Compound  Symmetry  Case  Theory  Result
Re₃B  Cmcm  +2% strain along the [100] axis, no transverse cell relaxation  PBE  density of states within about 0.2 eV of the Fermi level 0.587 states/eV per atom; energy relative to the unstrained cell 9.080 meV/atom; uniaxial stress, positive in tension 11.02 GPa
CdSr₂TeS₆  I4/m  -  PBEsol  density of states within about 0.2 eV of the Fermi level 0.175 states/eV per atom
CrHf₄N₅  I4/m  -  LAK  density of states within about 0.2 eV of the Fermi level 0.303 states/eV per atom; spin polarisation near the Fermi level 17.19 %; largest spin moment on one atom 2.997 μB
AlB2-type HfB2  P6/mmm  at 16 GPa  MS2  density of states within about 0.2 eV of the Fermi level 0.092 states/eV per atom